| Compound | Space group | Theory | Ferromagnetic stabilization energy relative to the lowest competing magnetic order [meV per magnetic atom] |
|---|---|---|---|
| MnNi3N | No. 221 | DFT (r2SCAN) | 57 |
| Ag2FeGaTe4 | No. 115 | r²SCAN+rVV10 | -315 |